Computed values

CoRh₆Zn [C2/m, No. 12] was studied in r2SCAN + SOC, where its orbital moment μ_L of Co for spins parallel to [1 0 0.80] equals 0.086 μ_B.